Computed values

Within r2SCAN+rVV10, the reaction O-H* + Ru(tmm)(CO)3 → O-Ru(CO)3(tmm·H)* (Ru(tmm)(CO)3 = tricarbonyl(trimethylenemethane)ruthenium) at a full inhibitor layer of acetic acid (bound by AcOH + OH* → C2H3O2* + H2O; 0.7 per nm²) on methylated amorphous SiO2 with 2.8 × 10¹⁴ Si-CH3/cm² and 1.4 × 10¹⁴ OH/cm² (SiOCH model) (1.45 nm² supercell) (remark: not checked against measurements; one patch of a glass that a learned potential made; the slab may have a lower form) is found to have a ΔE_TS (vs. separated reactants) of 2.04 eV, a surface reaction barrier starting from the adsorbed state of 2.56 eV, a ΔE_TS, inhibited minus uninhibited surface, each at its best site of 1.59 eV and a reaction energy to the adsorbed products, relative to the separated reactants of 1.09 eV.
A Ga atom (bonded to 4 O; 3.92 Å from the defect) at an O vacancy holding one H (charge -1; as H on metal; the missing O was bonded to 1 Ga and 3 Zn; nearest metals Ga at 1.7 Å, Zn at 1.8 Å, Zn at 2.1 Å, Ga at 3.7 Å and In at 3.7 Å) in amorphous InGaZnO4 with a low mass density of 4.75 g cm⁻³ was studied in r2SCAN meta-GGA (remark: such values missed their lab check; a learned potential made the glass; it may ionize in a larger cell; metals trap two of the electrons, and in HSE06 such forms are almost never as stable as charge +1), where its gallium-71 quadrupolar coupling C_Q equals 14.2 MHz and its EFG asymmetry parameter η equals 0.53.